Calculated properties

PBEsol gives the (221) surface plane of V3Si2 in P4/mbm a vacuum work function of 4.59 eV.

a hydrogen-like model (on r2SCAN+rVV10's band mass) gives a Mg dopant on a Ga site in ordered In0.2Ga0.8Sb in R3m (remark: a hydrogen-like estimate) an acceptor level position above Ev of 0.02 eV and an ionisation energy of the defect's deepest level with respect to the closer band edge of 0.02 eV.

r2SCAN+rVV10 predicts that Cs2Zn3SnP4 in Cm has a CB to CB+1 separation ΔE at the CBM k-point of 1.00 eV, a minimum VB1–VB2 splitting over states near the VBM of 0.03 eV, a hole effective mass in the lightest direction of 0.20 mₑ, a largest principal effective mass of holes of 4.26 mₑ, a magnitude of the exchange splitting of the valence band edge of 0.00 eV and a separation ΔE between the top valence band and the next lower band at the hole band edge of 0.10 eV.

r2SCAN+rVV10 predicts that Mg2SeS in I-42d has a formation enthalpy of -1.54 eV/atom.